First-principles data

Crystal	Space group	Method	Theoretical E_onset − Eg [eV]	Direct absorption edge (α = 10 μm⁻¹) [eV]	Absorption coefficient at 589 nm from direct transitions [per μm]	Photovoltaic efficiency limit of a 0.5 μm film from direct optical transitions [%]
rhombohedral CsPaSb₂	R3̄m	r²SCAN+rVV10 shifted to the HSE06 gap	0.16	1.71	20	26.7
tetragonal LaCuTe₂	P4̄2₁m	r²SCAN+rVV10 shifted to the HSE06 gap	0.24	2.42	2.1	19.9
Mg10PtBi4	I4/m	r²SCAN+rVV10 shifted to the HSE06 gap	0.21	1.34	63	17.5
monoclinic NbVS₄	Pm	r²SCAN+rVV10 shifted to the HSE06 gap	0.02	1.17	18	30.9